Simulation summary

Within DFT (r2SCAN), the (111) facet of Mg3Sb2 (Ia-3) is found to have an ionization potential of 4.56 eV. Experimentally, Mg3Sb2 (P-3m1) has an ionisation energy of 3.8 eV (photoemission threshold).
FeGa2Sn (P-1) was studied in DFT (r2SCAN) (remark: the magnetic order is undecided), where its magnetic moment equals 0.61 μB/atom.